DFT results

C$_2$H$_4$CuN$_8$O$_2$ in P$\bar{1}$, No. 2 by r2SCAN+rVV10 => number of electrons in occupied 3d states per Cu atom 9.2, occupied Cu 3d band centre relative to the VBM -2.10 eV, number of electrons in occupied 2p states per C atom 2.3, occupied C 2p band centre relative to the VBM -6.05 eV, number of electrons in occupied 2p states per O atom 5.1, occupied O 2p band centre relative to the VBM -4.75 eV
Ba$_2$Ga$_7$Pt in P$\bar{4}$m2, No. 115 by r²SCAN => number of electrons in occupied 4p states per Ga atom 2.3, gallium 4p band centre (filled states only, Fermi level at zero) -3.21 eV
Sr2CuMnO3S in P4/nmm by r²SCAN => number of electrons in occupied 3d states per Cu atom 9.8, copper 3d band centre (filled states only, Fermi level at zero) -2.10 eV, number of electrons in occupied 3d states per Mn atom 5.0, manganese 3d band centre (filled states only, Fermi level at zero) -3.48 eV, number of electrons in occupied 2p states per O atom 5.2, oxygen 2p band centre (filled states only, Fermi level at zero) -3.63 eV
LaMgOY$_2$ in P4/mmm, No. 123 by r²SCAN => number of electrons in occupied 2p states per O atom 4.8, oxygen 2p band centre (filled states only, Fermi level at zero) -5.77 eV
Rb2ScPuS4 in P2/m by r2SCAN+rVV10 => number of electrons in occupied 4p states per Rb atom 6.0, occupied Rb 4p band centre relative to the VBM -11.76 eV, number of electrons in occupied 3d states per Sc atom 1.5, number of electrons in occupied 6d states per Pu atom 2.1, number of electrons in occupied 5f states per Pu atom 5.3, occupied Pu 5f band centre relative to the VBM -0.65 eV
AgPtSn$_2$ in P$\bar{3}$m1, No. 164 by r²SCAN => number of electrons in occupied 5p states per Sn atom 2.6, tin 5p band centre (filled states only, Fermi level at zero) -3.24 eV
C$_{12}$H$_8$CuN$_6$O$_7$ in C2/c, No. 15 by r2SCAN+rVV10 => number of electrons in occupied 3d states per Cu atom 9.3, occupied Cu 3d band centre relative to the VBM -2.12 eV, number of electrons in occupied 2p states per C atom 2.6, occupied C 2p band centre relative to the VBM -5.39 eV, number of electrons in occupied 2p states per O atom 4.4, occupied O 2p band centre relative to the VBM -3.97 eV
Li$_2$NpPuS$_4$ in P2/m, No. 10 by r²SCAN => number of electrons in occupied 3p states per S atom 4.7, occupied S 3p band centre relative to the VBM -3.53 eV
As$_3$MgPd$_4$Sr$_2$ in P$\bar{4}$m2, No. 115 by r²SCAN => number of electrons in occupied 4d states per Pd atom 9.4, palladium 4d band centre (filled states only, Fermi level at zero) -3.31 eV, number of electrons in occupied 4s states per As atom 1.7, arsenic 4s band centre (filled states only, Fermi level at zero) -11.47 eV, number of electrons in occupied 4p states per As atom 4.0, arsenic 4p band centre (filled states only, Fermi level at zero) -3.53 eV
Al$_2$Co$_2$Ir$_2$MnZr in P$\bar{4}$m2, No. 115 by r²SCAN => number of electrons in occupied 4d states per Zr atom 3.2, zirconium 4d band centre (filled states only, Fermi level at zero) -3.20 eV, number of electrons in occupied 3d states per Mn atom 5.6, manganese 3d band centre (filled states only, Fermi level at zero) -2.46 eV, number of electrons in occupied 3d states per Co atom 7.9, cobalt 3d band centre (filled states only, Fermi level at zero) -1.80 eV
Eu$_2$InO$_7$Sb in Imma, No. 74 by r²SCAN => number of electrons in occupied 5d states per Eu atom 1.1, occupied Eu 5d band centre relative to the VBM -2.95 eV, number of electrons in occupied 4f states per Eu atom 6.2, occupied Eu 4f band centre relative to the VBM -1.06 eV, number of electrons in occupied 5s states per In atom 0.5, occupied In 5s band centre relative to the VBM -4.94 eV
B$_2$Ca$_3$GePt$_9$ in P$\bar{3}$m1, No. 164 by r²SCAN => number of electrons in occupied 2p states per B atom 2.7, boron 2p band centre (filled states only, Fermi level at zero) -5.18 eV
C$_{12}$H$_{22}$N$_{10}$O$_8$ in P$\bar{1}$, No. 2 by r2SCAN+rVV10 => number of electrons in occupied 2p states per C atom 2.7, occupied C 2p band centre relative to the VBM -5.36 eV, number of electrons in occupied 1s states per H atom 0.6, occupied H 1s band centre relative to the VBM -5.90 eV, number of electrons in occupied 2p states per O atom 4.6, occupied O 2p band centre relative to the VBM -3.15 eV
AgAl$_4$Au$_3$Y$_2$ in P$\bar{4}$m2, No. 115 by r²SCAN => number of electrons in occupied 3p states per Al atom 2.5, aluminum 3p band centre (filled states only, Fermi level at zero) -3.22 eV
Ni$_2$SnTi in P6$_3$/mmc, No. 194 by r²SCAN => number of electrons in occupied 5p states per Sn atom 3.2, tin 5p band centre (filled states only, Fermi level at zero) -3.85 eV
CrPd$_{14}$Te in P4/mmm, No. 123 by r²SCAN => number of electrons in occupied 5p states per Te atom 3.7, tellurium 5p band centre (filled states only, Fermi level at zero) -5.76 eV
AgBa$_4$O$_{12}$Sb$_3$ in Im$\bar{3}$m, No. 229 by r²SCAN => number of electrons in occupied 5p states per Sb atom 1.1, occupied Sb 5p band centre relative to the VBM -5.65 eV, number of electrons in occupied 2p states per O atom 5.2, occupied O 2p band centre relative to the VBM -3.14 eV
ordered SnTa$_{0.5}$Nb$_{0.5}$Te$_2$ in P$\bar{6}$m2, No. 187 by r2SCAN+rVV10 => number of electrons in occupied 4d states per Nb atom 4.5, niobium 4d band centre (filled states only, Fermi level at zero) -2.23 eV, number of electrons in occupied 5s states per Te atom 1.7, tellurium 5s band centre (filled states only, Fermi level at zero) -11.64 eV, number of electrons in occupied 5p states per Te atom 4.2, tellurium 5p band centre (filled states only, Fermi level at zero) -3.27 eV
HfIrGa in Pnma by r²SCAN => number of electrons in occupied 4p states per Ga atom 2.4, gallium 4p band centre (filled states only, Fermi level at zero) -3.81 eV
CuNiZr$_2$ in Pm, No. 6 by r²SCAN => number of electrons in occupied 4d states per Zr atom 3.2, zirconium 4d band centre (filled states only, Fermi level at zero) -2.12 eV, number of electrons in occupied 3d states per Ni atom 8.8, nickel 3d band centre (filled states only, Fermi level at zero) -2.34 eV, number of electrons in occupied 3d states per Cu atom 9.6, copper 3d band centre (filled states only, Fermi level at zero) -3.87 eV
Mn$_3$Te$_6$Tl$_2$ in C2/m, No. 12 by r2SCAN+rVV10 => number of electrons in occupied 6s states per Tl atom 1.8, thallium 6s band centre (filled states only, Fermi level at zero) -5.29 eV, number of electrons in occupied 6p states per Tl atom 1.3, number of electrons in occupied 3d states per Mn atom 5.4, manganese 3d band centre (filled states only, Fermi level at zero) -3.51 eV, number of electrons in occupied 5s states per Te atom 1.8
CsAuAsS3 in C2/m by r2SCAN+rVV10 => number of electrons in occupied 5p states per Cs atom 6.0, occupied Cs 5p band centre relative to the VBM -7.14 eV, number of electrons in occupied 5d states per Au atom 9.6, occupied Au 5d band centre relative to the VBM -2.77 eV, number of electrons in occupied 4s states per As atom 1.4, occupied As 4s band centre relative to the VBM -12.43 eV
Y2GeO5 in C2/c by r²SCAN => number of electrons in occupied 4d states per Y atom 1.1, occupied Y 4d band centre relative to the VBM -2.14 eV, number of electrons in occupied 4s states per Ge atom 0.5, occupied Ge 4s band centre relative to the VBM -6.39 eV, number of electrons in occupied 4p states per Ge atom 1.0, occupied Ge 4p band centre relative to the VBM -3.63 eV
solongoite (B$_3$Ca$_2$ClH$_4$O$_8$) by r²SCAN => number of electrons in occupied 1s states per H atom 0.3, occupied H 1s band centre relative to the VBM -6.19 eV, number of electrons in occupied 2p states per B atom 1.1, occupied B 2p band centre relative to the VBM -5.07 eV, number of electrons in occupied 2p states per O atom 5.0, occupied O 2p band centre relative to the VBM -2.92 eV
SeTe in P1, No. 1 by r2SCAN+rVV10 => number of electrons in occupied 5s states per Te atom 1.9, occupied Te 5s band centre relative to the VBM -11.18 eV, number of electrons in occupied 5p states per Te atom 3.9, occupied Te 5p band centre relative to the VBM -3.06 eV, number of electrons in occupied 4p states per Se atom 4.2, occupied Se 4p band centre relative to the VBM -3.30 eV
Ge$_2$Nb$_2$Ru$_3$ in R3m, No. 160 by r²SCAN => number of electrons in occupied 4p states per Ge atom 2.8, occupied Ge 4p band centre relative to the VBM -3.80 eV
La$_4$Se$_8$SrY$_3$ in R$\bar{3}$m, No. 166 by r2SCAN+rVV10 => number of electrons in occupied 5d states per La atom 2.2, number of electrons in occupied 4f states per La atom 0.2, lanthanum 4f band centre (filled states only, Fermi level at zero) -2.32 eV, number of electrons in occupied 4d states per Y atom 2.1, number of electrons in occupied 4p states per Se atom 4.6, selenium 4p band centre (filled states only, Fermi level at zero) -4.70 eV
Rb2Be(SO4)2·2H2O in P21/c by r²SCAN => number of electrons in occupied 2p states per O atom 4.9, occupied O 2p band centre relative to the VBM -3.12 eV
K2BaAcF8 in I-4m2 by r²SCAN => number of electrons in occupied 5f states per Ac atom 0.4, actinium 5f band centre (filled states only, Fermi level at zero) -0.86 eV, number of electrons in occupied 2p states per F atom 5.6, fluorine 2p band centre (filled states only, Fermi level at zero) -0.76 eV
AcCuP$_2$Zn in P3m1, No. 156 by r²SCAN => number of electrons in occupied 6d states per Ac atom 2.2, number of electrons in occupied 5f states per Ac atom 0.5, occupied Ac 5f band centre relative to the VBM -3.52 eV, number of electrons in occupied 3d states per Cu atom 9.7, occupied Cu 3d band centre relative to the VBM -2.77 eV, number of electrons in occupied 3d states per Zn atom 10
PtSbV$_6$ in Pm$\bar{3}$, No. 200 by r²SCAN => number of electrons in occupied 3d states per V atom 4.0, vanadium 3d band centre (filled states only, Fermi level at zero) -1.68 eV, number of electrons in occupied 5d states per Pt atom 8.7, platinum 5d band centre (filled states only, Fermi level at zero) -4.52 eV, number of electrons in occupied 5s states per Sb atom 1.5, antimony 5s band centre (filled states only, Fermi level at zero) -11.20 eV
CuLa$_2$Pt$_4$Si$_3$ in P$\bar{4}$m2, No. 115 by r²SCAN => number of electrons in occupied 5d states per La atom 2.2, lanthanum 5d band centre (filled states only, Fermi level at zero) -2.95 eV, number of electrons in occupied 4f states per La atom 0.2, lanthanum 4f band centre (filled states only, Fermi level at zero) -2.33 eV, number of electrons in occupied 5d states per Pt atom 9.0, platinum 5d band centre (filled states only, Fermi level at zero) -3.99 eV